Calculations on P63/mmc MoSe2(0001) on Fm-3m ThO2(111) with r2SCAN+rVV10 with HSE06 band edges yield a VBO (film − the substrate) of 1.51 eV and a CBO (film − the substrate) of -3.12 eV.
Calculations on the titanium dioxide (100) (P4₂/mnm)/trigonal SrMg₂As₂(0001) interface with r2SCAN+rVV10 with HSE06 band edges yield a VBO (film − the substrate) of -3.01 eV and a CBO (film − the substrate) of -1.49 eV.
With r2SCAN+rVV10 with HSE06 band edges, we obtain for fcc palladium(110) on a tetragonal zinc tin arsenide (110) substrate (remark: this method failed a lab check: a barrier's change between two metals on one substrate) an electron Schottky barrier of 0.312 eV and a hole Schottky barrier of 0.331 eV.
Calculations on molybdenum(110) on a rock salt-structured potassium chloride (001) substrate with r2SCAN+rVV10 (remark: this method failed a lab check: a work of adhesion's change between two substrates) yield a separation work of 0.450 J/m^2, an adhesion energy Wad (capped at twice the metal's surface energy) of 0.452 J/m^2 and a wetting angle of 150 degrees.
With r2SCAN+rVV10 with HSE06 band edges, we obtain for the rock-salt holmium nitride (100)/cubic strontium zirconate (110) interface (remark: 4f levels left out) a VBO (film − the substrate) of 2.19 eV and a CBO (film − the substrate) of -1.83 eV.
Calculations on hexagonal LaCu₂(10-11)/palmierite-type barium orthovanadate (01-12) with r2SCAN+rVV10 yield a minimum interfacial distance of 2.21 angstrom and an interfacial dipole energy of 1.19 eV.
Calculations on monoclinic Sb₂AsS₂(20-1)/trigonal BaMg₂As₂(0001) with r2SCAN+rVV10 yield an ideal work of separation (W_sep) of 0.598 J/m^2, a minimum interfacial distance of 2.53 angstrom and an interfacial dipole energy of 0.463 eV.
With r2SCAN+rVV10 with HSE06 band edges, we obtain for a bilayer with lead iodide on top of germanium monohydride (remark: this method failed a lab check: barrier for holes) a VBO (bottom layer − the top layer) of 1.67 eV.
With r2SCAN+rVV10, we obtain for tetragonal potassium tetrafluoroaluminate (001)/monoclinic tantalum oxynitride (100) an ideal work of separation (W_sep) of 0.275 J/m^2, a minimum interfacial distance of 2.69 angstrom and an interfacial dipole energy of -0.486 eV.
With r2SCAN+rVV10 with HSE06 band edges, we obtain for the tetragonal zinc silicon arsenide (101)/cubic barium stannate (110) interface, lattice match 2 a VBO (film − the substrate) of 2.94 eV and a CBO (film − the substrate) of 2.05 eV.
Calculations on orthorhombic FeAl₃Si₂(100) on a tetragonal CdZnTe₂(112) [zincblende (110)] substrate with r2SCAN+rVV10 with HSE06 band edges (remark: this method failed a lab check: a barrier's change between two metals on one substrate) yield an electron Schottky barrier of 0.500 eV and a hole Schottky barrier of 1.03 eV.
With r2SCAN+rVV10 with HSE06 band edges, we obtain for rhombohedral Bi₃Se₄(0001) on a PbFCl-type barium hydride bromide (001) substrate (remark: this method failed a lab check: a barrier's change between two metals on one substrate) an electron Schottky barrier of 2.91 eV and a hole Schottky barrier of 1.16 eV.
With DFT-r2SCAN, we obtain for bromine in silver at 550 K a Gibbs energy of GB segregation of -0.518 eV, a most negative segregation energy of -0.695 eV and a lattice volume expansion per solute atom of 10.7 Å^3.
Calculations on cubic tantalum carbide (100)/monoclinic arsenic telluride (001) with r2SCAN+rVV10 (remark: this method failed a lab check: work of separation) yield an ideal work of separation (W_sep) of 0.956 J/m^2.
With r2SCAN+rVV10 with HSE06 band edges, we obtain for rutile iridium oxide (110) on a β-Lu₂Si₂O₇(010) substrate, lattice match 2 (remark: this method failed a lab check: a barrier's change between two metals on one substrate) an electron Schottky barrier of 5.01 eV and a hole Schottky barrier of 1.71 eV.
Calculations on a bilayer with bismuth oxychloride on top of zirconium diselenide with r2SCAN+rVV10 yield a binding energy between the layers of 12.0 meV/Å^2, an interlayer distance of 3.36 angstrom and an interface dipole potential step of -0.0604 eV.